Computed values

Formula; Symmetry; Method; Result
Al4BSb5; R3m, No. 160; optB86b-vdW; D(E) averaged from about 0.2 eV below to about 0.2 eV above EF 0.036 states/eV per atom
Cd2OTe; I-42d, No. 122; TM; D(E) averaged from about 0.2 eV below to about 0.2 eV above EF 0.139 states/eV per atom
PtSi (platinum silicide); P4/nmm, No. 129; LDA; D(E) averaged from about 0.2 eV below to about 0.2 eV above EF 0.128 states/eV per atom
YPt2Ga3; P6/mmm; GGA-PBEsol; "D(E) averaged from about 0.2 eV below to about 0.2 eV above EF 0.354 states/eV per atom; Voigt–Reuss–Hill shear modulus 61.37 GPa; Young's modulus (Voigt–Reuss–Hill average) 161.0 GPa; elastic stiffness constant C11 207.8 GPa; elastic stiffness constant C12 89.96 GPa; elastic stiffness constant C13 103.6 GPa"